Simulation summary

orthorhombic Hf2AgCuK2Se6 in Amm2, orthorhombic was studied in r²SCAN, where its median energy of the optical transitions equals 4.430 eV.
monoclinic ordered Sn0.5Si2.5N4 in Pm, monoclinic (+6.75% shear strain between [010] and [001]) was studied in DD-RSH-CAM, where its median energy of the optical transitions equals 11.98 eV.
trigonal SnAl2MgO6 in P-3m1, trigonal was studied in r²SCAN+D3(BJ), where its median energy of the optical transitions equals 10.77 eV.
Within GGA-PBEsol, rhombohedral CdNaF3 in R3c, rhombohedral (-1% uniaxial strain along [11-20]) is found to have a median energy of the optical transitions of 11.16 eV, an energy relative to the unstrained cell of 0.286 meV/atom and a uniaxial stress, positive in tension of -0.500 GPa.
Within r²SCAN, rhombohedral InLaBi2O6 in R3, rhombohedral is found to have a median energy of the optical transitions of 6.528 eV.
Within rMGGAC, Cs2AlGaC4O12 in P-1 is found to have a median energy of the optical transitions of 14.03 eV.
Within r²SCAN, orthorhombic Hg3BeSeTe3 in Amm2, orthorhombic is found to have a median energy of the optical transitions of 3.093 eV.
Within r²SCAN, columbite-type tin dioxide (+2.4% uniaxial strain along [001]) is found to have a median energy of the optical transitions of 9.422 eV, an energy relative to the unstrained cell of 4.938 meV/atom and a uniaxial stress, positive in tension of 5.720 GPa.
Within MGGAC, tetragonal Ge3SeTe2 in I4/mmm, tetragonal is found to have a median energy of the optical transitions of 1.464 eV.
tetragonal ordered AlAs0.75Sb0.25 in P-4m2, tetragonal was studied in r²SCAN, where its median energy of the optical transitions equals 4.558 eV.
Within r²SCAN, wurtzite-stannite copper zinc silicon sulfide is found to have a median energy of the optical transitions of 6.162 eV.
rhombohedral carbon dioxide in R-3m, rhombohedral (at 1.5 GPa) was studied in DD-PBE0 (remark: doubtful: the result may have an error that comes from the set-up or the analysis), where its median energy of the optical transitions equals 16.14 eV.
trigonal CaCsSbCl6 in P312, trigonal was studied in MGGAC, where its median energy of the optical transitions equals 8.867 eV.
Within GGA-PBEsol, tetragonal ordered AlP0.4As0.6 in I-4m2, tetragonal is found to have a median energy of the optical transitions of 4.445 eV.
Within mBJ, orthorhombic SnGe3Se3Te in Amm2, orthorhombic (+2% biaxial strain in the (100) plane) is found to have a median energy of the optical transitions of 2.062 eV.
Within HSE06+BSE, cubic potassium niobate in Pm-3m, cubic (+2% uniaxial strain along [001]) is found to have a median energy of the optical transitions of 5.177 eV.
γ-tellurium dioxide in P2_12_12_1, orthorhombic (+2% uniaxial strain along [001]) was studied in HSE06+BSE, where its median energy of the optical transitions equals 6.214 eV.
Within HSE06+BSE, monoclinic K2RbFrCl4 in P2/m, monoclinic is found to have a median energy of the optical transitions of 8.862 eV.
Within GGA-PBEsol, tetragonal magnesium telluride in P4_2/mnm, tetragonal (-1% uniaxial strain along [100]) is found to have a median energy of the optical transitions of 4.905 eV, an energy relative to the unstrained cell of 0.035 meV/atom and a uniaxial stress, positive in tension of -0.037 GPa.
Within TASK, tetragonal lead sulfide in I4/mmm, tetragonal is found to have a median energy of the optical transitions of 4.202 eV.
Lu2ScCuO6 in P-1 was studied in r²SCAN (remark: doubtful: two programs disagree under PBEsol), where its median energy of the optical transitions equals 5.555 eV.
Within r²SCAN, InNbO4 in P2/c is found to have a median energy of the optical transitions of 7.488 eV.
Within r²SCAN, MgCdSe2 in Amm2 (+0.5% biaxial strain in the (100) plane) is found to have a median energy of the optical transitions of 6.033 eV, an energy relative to the unstrained cell of 0.080 meV/atom and a mean in-plane stress, positive in tension of 0.179 GPa.
Within mBJ, Cs2MgCdAg2S4 in C222 is found to have a median energy of the optical transitions of 6.954 eV.
orthorhombic Cu2BeGeS4 in Aem2, orthorhombic was studied in GGA-PBEsol (remark: doubtful: it relaxed to a cell whose proportions differ from the given one's by over 8%), where its median energy of the optical transitions equals 4.423 eV and its energy relative to the I-4 order equals 14.16 meV/atom.
Within r²SCAN, trigonal NiRbO6I in P312, trigonal (at 1.5 GPa) is found to have a median energy of the optical transitions of 4.289 eV.
cubic potassium cadmium fluoride in Pm-3m, cubic (on the lattice of RbCdF3) was studied in GGA-PBEsol, where its median energy of the optical transitions equals 12.06 eV.
Within TASK, Pb2HfTiO6 in P4/mmm is found to have a median energy of the optical transitions of 7.344 eV.
Within r²SCAN+D3(BJ), LuGaCl6 in C2 is found to have a median energy of the optical transitions of 9.508 eV.
Within DFT-LDA, tetragonal BiOBr in P4/nmm (-4.5% biaxial strain in the (001) plane) is found to have a median energy of the optical transitions of 5.573 eV.
Within r²SCAN, rhombohedral WTl6O12 in R-3, rhombohedral (+4.5% shear strain between [11-20] and [0001]) is found to have a median energy of the optical transitions of 4.618 eV, an energy relative to the unstrained cell of 4.280 meV/atom and a shear stress of 2.221 GPa.
Within rev-vdW-DF2, monoclinic PdTeO3 in P2_1/m, monoclinic (+2% biaxial strain in the (001) plane) is found to have a median energy of the optical transitions of 4.369 eV, an energy relative to the unstrained cell of 1.289 meV/atom and a mean in-plane stress, positive in tension of 0.810 GPa.